Calculated properties

1. gaseous GeClBr, name: bromochlorogermylene: binary-encounter-Bethe (BEB) theory on G0W0 levels//ωB97X-D3(BJ) (remark: this method missed its lab check) peak total electron-impact ionisation cross-section 11.5 Å²
2. cubic nickel monoaluminide in Pm-3m, cubic, randomly distributed substitutional Nb on Al sites, starting from ferromagnetic order, with defects on 12% of aluminum positions, or 6.1 out of 100 sites in the crystal: LDA on PBEsol geometries average magnitude of the atomic magnetic moments 0.00 Bohr magnetons, maximum absolute atomic magnetic moment 0.00 Bohr magnetons
3. bilayer of α-In2Se3-type Al2Te3 (fourfold side down) in AbBcA CbBaC stacking, sites labeled bottom to top, uppercase for anions and lowercase for cations: HSE06 on r2SCAN+rVV10 geometries (remark: not checked against measurements; rough, as the gap is nearly or fully closed) valence band edge position EV relative to E_vac above the slab (at 0.26 of the path from Γ to M) -6.032 eV, fraction of the VBM state localized on layer 1 from the bottom 0.00 %, fraction of the VBM state localized on layer 2 from the bottom 100 %, M-point conduction-band minimum (CBM) measured from the upper-surface vacuum level -5.975 eV, CBM weight on layer 1 from the bottom 98 %, CBM weight on layer 2 from the bottom 2 %
4. amorphous Na2Si2O5, one He atom, at one cell's lowest site, centred 2.31 Å from the nearest atom of the undisturbed glass, closest contact He to Na 2.35 Å: r2SCAN on r2SCAN+rVV10 geometries (remark: not checked against measurements; a learned potential made the glass) incorporation energy E_inc (free-gas reference, negative means bound) 0.07 eV